ZrAu2Zn in Fm-3m
functional: r2SCAN
mean Bader charge (Zr): 1.80 e
mean Bader charge (Au): -1.09 e
mean Bader charge (Zn): 0.37 e

N3SbSc4 in P6_3/mmc
functional: r2SCAN
mean Bader charge (Sc): 1.73 e
mean Bader charge (Sb): -1.07 e
mean Bader charge (N): -1.95 e

Mg2HfFe9 intermetallic in R-3m
functional: r2SCAN
mean Bader charge (Mg): 1.56 e
mean Bader charge (Hf): 1.59 e
mean Bader charge (Fe): -0.52 e

CaAu9Bi2 intermetallic in R-3m
functional: r2SCAN
mean Bader charge (Ca): 1.54 e
mean Bader charge (Au): -0.28 e
mean Bader charge (Bi): 0.49 e

Pd5Pt5Al2 intermetallic in C2/m
functional: r2SCAN
mean Bader charge (Pd): -0.19 e
mean Bader charge (Pt): -0.66 e
mean Bader charge (Al): 2.13 e

Sc4RuRh3 intermetallic in Pmmm
functional: r2SCAN
mean Bader charge (Sc): 1.55 e
mean Bader charge (Ru): -1.55 e
mean Bader charge (Rh): -1.55 e

Sr2AuSn3 intermetallic in Fmmm
functional: r2SCAN
mean Bader charge (Sr): 1.43 e
mean Bader charge (Au): -1.12 e
mean Bader charge (Sn): -0.58 e

C16H11ClO2 in P-1
functional: r2SCAN+rVV10
mean Bader charge (C): 0.12 e
mean Bader charge (H): 0.07 e
mean Bader charge (O): -1.20 e
mean Bader charge (Cl): -0.28 e

YMg2Zn9 intermetallic in R-3m
functional: r2SCAN
mean Bader charge (Y): 1.60 e
mean Bader charge (Mg): 1.56 e
mean Bader charge (Zn): -0.52 e

Sr3Ga4Al2 intermetallic in P-6m2
functional: r2SCAN
mean Bader charge (Sr): 1.38 e
mean Bader charge (Ga): -1.03 e

LiCuRhF6 in C2/c
functional: r2SCAN+U
mean Bader charge (Li): 0.92 e
mean Bader charge (Cu): 1.48 e
mean Bader charge (Rh): 1.68 e
mean Bader charge (F): -0.68 e

copper niobium telluride (CuNb2Te4) in C2/m
functional: r2SCAN
mean Bader charge (Cu): 0.33 e
mean Bader charge (Nb): 1.06 e
mean Bader charge (Te): -0.61 e